Calculated properties

When NbBi2Sb (#2) is calculated with r2SCAN+rVV10, the average volume per atom is 28.7 Å³/atom.